Computed values

revPBE predicts that rhombohedral PbCdTe₂ (R3̄m, #166) (remark: without LO-TO splitting) has a highest optical phonon frequency at Γ of 113 1/cm.
DFT (PBEsol) gives a sheet of TaWSe4 (+1% uniaxial strain in its plane, at right angles to a shortest lattice vector) a vacuum work function of 5.38 eV.
r2SCAN+rVV10 gives orthorhombic ScB₃N₄ (Imm2, #44) (P = 3 GPa) a computed lowest direct bandgap of 2.230 eV.
HSE06 hybrid DFT predicts that trigonal Rb₂RuF₆ (P3̄m1, #164) has a magnetic moment of 0.22 μB/atom.
EDIP (force field) gives 3C-silicon carbide (F4̄3m, #216) a relative total energy (R3m phase taken as zero) of 0.00 meV/atom.
DFT-LDA gives Mg3ZnO4 (Pm-3m) a computed bandgap of 2.22 eV.
DFT (PBE) predicts that tetragonal MoSiC₂ (P4̄m2, #115) has a density of 5.179 g/cc, a mean distance to the closest neighbouring atom of 1.949 angstrom, a unit cell dimension a of 3.143 angstrom, a lattice parameter c of 4.805 angstrom and a mean distance d_avg of the 4 nearest atoms from the Mo site of 2.041 angstrom.
DFT (PBEsol) predicts that rock-salt TiC (Fm-3m) has a Poisson's ratio (Voigt–Reuss–Hill average) of 0.216, a polycrystalline P-wave velocity of 10.19 km/s, a shear sound speed (polycrystalline) of 6.131 km/s, a ΘD (elastic) of 940.3 K and an average electron speed at the Fermi level of 5.642 10⁵ m/s. As measured, it has a Poisson's ratio of 0.182 (rock salt), a longitudinal speed of sound of 10.03 km/s (298 K), a transverse speed of sound of 6.1 km/s (ceramic, 96% dense, pulse-echo ultrasonic) and a Debye temperature of 940 K (from elastic constants).
DFT (PBEsol) gives Cu2ZnSnSe4 (I-42m) (-0.8% biaxial strain in the (001) plane) an out-of-plane strain normal to (001) of 1.028 %.
AM05 predicts that orthorhombic TiVSi₄ (F222, #22) ((100) plane strained biaxially by +2%) has a DOS near EF (about ±0.2 eV) of 0.374 states/eV per atom.
DFT (PBE) gives MoCrSb4 (P2) (-3% biaxial strain in the (010) plane) a unit cell dimension a of 5.966 angstrom, a lattice constant b of 3.381 angstrom, a lattice parameter c of 6.797 angstrom, a density of 7.692 g/cc, a mean distance to the closest neighbouring atom of 2.673 angstrom and a minimum first-shell coordination distance d_min of Cr of 2.664 angstrom.
DFT (PBEsol) predicts that cubic YLu₃Ni₄Sb₄ (P4̄3m, #215) (P = 12 GPa) (remark: doubtful: the gap is so narrow that the bands may be inverted) has an effective mass of electrons of 0.67 m_e.
HSE06@PBE gives SiGe (P3m1) (+1% uniaxial strain along [1-100], other dimensions held) a computed lowest direct bandgap of 1.037 eV.
DFT (PBE) gives Hf2TiC3 (P2/m) a DOS near EF (about ±0.4 eV) of 0.147 states/eV per atom.
PBE+D3 gives orthorhombic ordered SnS₁.₅Se₀.₅ (Ima2, #46) ((001) plane strained biaxially by +2%) (remark: doubtful) a hole conductivity effective mass (directional harmonic mean) of 0.780 m_e.
r2SCAN+D3(BJ) predicts that rhombohedral HfSSe (R3m, #160) (+2.4% [11̄00] uniaxial strain, lateral dimensions fixed) has a computed bandgap of 0.46 eV.